Relaxed structures from a DFT study of Re at the coincidence interface of Cu(111) with Ru(0001)

They can include metastable forms and reference structures, such as a clean host or a free molecule. Learned potentials proposed many of the starting structures, and made any amorphous part.

A periodic cell (Cu90ReRu48), relaxed in r2SCAN with the first 25 atoms held:
139
Lattice="8.8487 2.1895 0 -6.3205 6.5684 0 0 0 23.3596" pbc="T T T"
Ru 1.865 1.82 19.224
Ru -0.64 2.51 19.224
Ru 6.286 2.876 19.211
Ru 3.736 3.631 19.201
Ru 1.248 4.398 19.211
Ru -1.245 5.075 19.206
Ru 5.706 5.415 19.201
Ru -3.764 5.81 19.211
Ru 3.176 6.228 19.201
Ru -6.305 6.564 19.224
Ru 0.625 6.946 19.206
Ru -1.931 7.631 19.206
Cu 0.414 1.442 21.442
Cu 3.009 1.428 21.478
Cu 5.542 1.465 21.459
Cu 1.751 3.516 21.503
Cu -0.872 3.696 21.478
Cu 6.797 3.752 21.503
Cu 0.398 5.747 21.459
Cu -4.779 5.815 21.503
Cu -2.171 5.871 21.459
Cu 1.633 7.959 21.478
Cu 4.341 3.645 21.597
Cu -3.459 3.742 21.597
Cu 2.886 5.696 21.597
Cu 1.688 0.738 0.171
Cu -2.117 2.922 0.219
Cu 0.394 2.897 0.172
Cu 2.966 2.901 0.221
Cu 5.527 2.894 0.231
Cu 8.022 2.886 0.171
Cu -3.392 5.142 0.231
Cu -0.875 5.1 0.187
Cu 1.647 5.053 0.232
Cu -2.089 7.302 0.187
Cu 0.425 7.254 0.187
Cu 2.935 7.266 0.22
Cu 4.211 5.093 0.277
Cu -0.838 6.553 2.247
Cu -0.843 2.156 2.251
Cu 1.677 2.185 2.251
Cu 4.225 2.182 2.266
Cu 6.766 2.159 2.26
Cu -2.114 4.365 2.267
Cu 0.402 4.353 2.261
Cu 2.946 4.36 2.293
Cu 5.487 4.358 2.292
Cu 1.693 6.543 2.267
Cu -5.877 6.558 2.251
Cu -3.364 6.578 2.261
Cu 4.219 6.56 2.293
Cu 0.433 1.444 4.326
Cu 5.491 1.445 4.304
Cu 2.949 1.462 4.312
Cu -3.358 3.628 4.344
Cu -0.841 3.614 4.313
Cu 1.681 3.639 4.335
Cu 4.218 3.634 4.343
Cu 6.756 3.618 4.333
Cu -4.611 5.833 4.333
Cu -2.097 5.823 4.305
Cu 0.432 5.82 4.306
Cu 2.963 5.828 4.344
Cu 1.718 8.014 4.31
Cu -0.826 5.066 6.344
Cu -2.111 7.296 6.343
Cu 0.464 7.296 6.341
Cu 1.703 0.728 6.397
Cu -2.096 2.873 6.398
Cu 0.426 2.895 6.398
Cu 2.942 2.924 6.396
Cu 5.484 2.897 6.388
Cu 8.036 2.898 6.396
Cu -3.343 5.087 6.389
Cu 1.701 5.105 6.39
Cu 4.229 5.092 6.41
Cu 2.996 7.294 6.396
Cu 4.171 2.191 8.439
Cu 6.754 2.212 8.448
Cu -2.069 4.302 8.444
Cu -3.374 6.526 8.449
Re -0.818 6.553 8.398
Cu 1.754 6.599 8.442
Cu -0.817 2.161 8.492
Cu 1.69 2.175 8.49
Cu 5.474 4.348 8.478
Cu 0.478 4.353 8.454
Cu 2.966 4.391 8.479
Cu 4.26 6.54 8.478
Cu -5.867 6.566 8.489
Cu 2.91 1.309 10.536
Cu 5.366 1.473 10.461
Cu -0.675 3.649 10.544
Cu -2.023 5.698 10.469
Cu 0.538 5.938 10.471
Cu 1.628 8.141 10.538
Cu 0.441 1.446 10.591
Cu -3.307 3.59 10.576
Cu 4.166 3.621 10.572
Cu 1.766 3.652 10.558
Cu 6.709 3.681 10.556
Cu -4.618 5.76 10.556
Cu 2.995 5.887 10.578
Ru 1.473 0.368 12.812
Ru 3.395 2.191 12.831
Ru 0.815 2.884 12.81
Ru 7.818 3.243 12.812
Ru -1.72 3.635 12.83
Ru 5.294 4.002 12.826
Ru 2.732 4.691 12.826
Ru 4.607 6.56 12.827
Ru 2.108 7.237 12.831
Ru 0.179 5.412 12.852
Ru -2.345 6.22 12.854
Ru -0.381 8.001 12.854
Ru 1.893 1.808 14.942
Ru -0.643 2.531 14.942
Ru 6.318 2.9 14.933
Ru 1.259 4.354 14.933
Ru -1.282 5.083 14.935
Ru -3.801 5.818 14.936
Ru 0.636 6.904 14.936
Ru -1.899 7.654 14.934
Ru 2.526 8.732 14.944
Ru 3.788 3.635 14.959
Ru 5.676 5.45 14.959
Ru 3.16 6.177 14.961
Ru 3.363 2.169 17.102
Ru 0.834 2.903 17.096
Ru 7.787 3.26 17.098
Ru -1.689 3.627 17.102
Ru 5.258 3.985 17.115
Ru 2.728 4.731 17.115
Ru 0.2 5.458 17.078
Ru -2.317 6.186 17.08
Ru 4.638 6.549 17.116
Ru -4.846 6.914 17.099
Ru 2.101 7.281 17.102
Ru -0.429 8.002 17.08
